PET-OMat-S (machine-learned potential) gives Rh2 Th1 (space group P6_3/mmc) (at 6 gigapascals) (remark: without LO-TO splitting) a top optical phonon of 163 cm⁻¹. PET-OMAD-S (machine-learned potential) predicts that ordered Ga0.5Al0.5N (space group P3m1) (remark: without LO-TO splitting) has a top optical phonon of 692 cm⁻¹. GFN1-xTB (tight binding) gives ordered Ga0.75Al0.25As (space group Cm) (biaxially strained by +1% in the (001) plane) (remark: without LO-TO splitting) a top optical phonon of 314 cm⁻¹. DFT (r2SCAN) predicts that ordered KInI0.5Cl0.5Br (space group P4mm) (remark: without LO-TO splitting) has a top optical phonon of 121 cm⁻¹. DFT (PBE) gives Cr1 Hf1 N2 (space group P4/mmm) (remark: without LO-TO splitting) a top optical phonon of 540 cm⁻¹. DFT-LDA predicts that Ba1 Bi1 Cl1 O2 (space group Cmcm) (biaxially strained by -2% in the (001) plane) (remark: without LO-TO splitting) has a top optical phonon of 561 cm⁻¹. DFT (PBE) predicts that spinel Zr3N4 (remark: without LO-TO splitting) has a top optical phonon of 760 cm⁻¹. rev-vdW-DF2 predicts that Ir1 Li2 Zn1 (space group F-43m) (remark: without LO-TO splitting) has a top optical phonon of 425 cm⁻¹. SevenNet-0+D3(BJ) (machine-learned potential) predicts that ordered MgSn0.5Si0.5O3 (space group R3) (remark: without LO-TO splitting) has a top optical phonon of 692 cm⁻¹. MACE-MPA-0 (machine-learned potential) gives Fe3 Ni3 Pt2 (space group P4mm) (remark: without LO-TO splitting) a top optical phonon of 239 cm⁻¹. PET-OMat-S (machine-learned potential) predicts that Be1 Cd3 Hg3 S7 (space group R3m) (remark: without LO-TO splitting) has a top optical phonon of 593 cm⁻¹. PET-OMAD-S (machine-learned potential) predicts that Al5 Nb3 (space group Pmmm) (remark: without LO-TO splitting) has a top optical phonon of 362 cm⁻¹. PET-MAD-S 1.6+D3(BJ) (machine-learned potential) predicts that an isolated sheet of Bi1 S3 Sb1 (remark: without LO-TO splitting) has a top optical phonon of 274 cm⁻¹. DFT (PBEsol) predicts that an isolated sheet of Sn1 Ta1 Te4 (remark: without LO-TO splitting) has a top optical phonon of 181 cm⁻¹. PET-OMAD-S (machine-learned potential) predicts that Pb1 Se4 W1 (space group I4_1/a) (remark: without LO-TO splitting) has a top optical phonon of 299 cm⁻¹. MACE-MPA-0 (machine-learned potential) predicts that ordered SnS0.6Se0.4 (space group Imm2) (remark: without LO-TO splitting) has a top optical phonon of 226 cm⁻¹.